- BaSrCa₂Ti₄O₁₂ [I4/mmm], +1% biaxial strain in the (001) plane: PBE0+D3(BJ)-ATM calculated energy gap 4.0 eV